First-principles data

Be2Cr in P63/mmc, (10-10) surface, 7.3 Å film / DFT (LDA) (remark: doubtful: it includes the strain energy of another functional's geometry) / surface formation energy 3.7 J m⁻²